Computed values

InGaZnO4 [P2/m], Al on Ga's site next to a vacancy of In, Ga and Zn ordered in rows, charge -3, on the In site with 6 O at 2.15 to 2.21 Å, atom: In with 6 O at 2.06 to 2.34 Å, 3.2 Å from the defect
functional: PBEsol ΔSCF on r2SCAN geometries
remark: such values missed their lab check, which had only other elements
core-level In 3d binding-energy shift (relative to the same site in the perfect crystal): -1.16 eV
core-level In 3d binding-energy shift (relative to the mean over In's sites in the perfect crystal): -1.18 eV

amorphous In-Ga-O with In:Ga = 3:1, In atom (neighbours O at 2.13, 2.14, 2.16 and 2.18 Å; H at 1.77 Å; nearest metal In at 3.18 Å; 1.77 Å from the defect) at interstitial H (charge -1; as H on metal; nearest metals In at 1.8 Å, In at 2.0 Å, Ga at 3.3 Å, Ga at 3.4 Å and Ga at 3.5 Å)
functional: HSE06 ΔSCF on r2SCAN geometries
remark: not checked against measurements; a learned potential made the glass; usually not the lowest form at this charge; includes a lasting rearrangement of the glass; without the cell's charged background, about 0.2 eV higher per unit of positive charge
core-level In 3d binding-energy shift (relative to its element's mean in the defect-free film): -0.12 eV

all-amorphous HfO2-on-InGaZn4O7 stack, In atom (bonded to 6 O at 2.11 to 2.32 Å; 7.1 Å into the amorphous InGaZn4O7 from the interface) in a stack
functional: r2SCAN ΔSCF on HSE06 geometries
remark: atoms' shifts narrowly missed their lab check; one small model of the interface
core-level In 3d binding-energy shift (relative to the mean line inside the amorphous InGaZn4O7): -0.12 eV

amorphous In-Zn-O with In:Zn = 1:1, In atom (with a share of the trapped electrons; neighbours O at 2.13, 2.15 and 2.25 Å; nearest metal Zn at 2.82 Å; 5.15 Å from the defect) at an O vacancy holding one H (charge -1; as H on metal; the missing O was bonded to 2 In and 1 Zn; nearest metals In at 1.9 Å, Zn at 2.1 Å, In at 2.2 Å, In at 3.2 Å and Zn at 3.6 Å)
functional: r2SCAN ΔSCF
remark: not checked against measurements; a learned potential made the glass; the structure isn't a minimum in HSE06; it may ionize in a larger cell; metals trap two of the electrons, and in HSE06 such forms are almost never as stable as charge +1; without the cell's charged background, about 0.2 eV higher per unit of positive charge
core-level In 3d binding-energy shift (relative to its element's mean in the defect-free film): -0.55 eV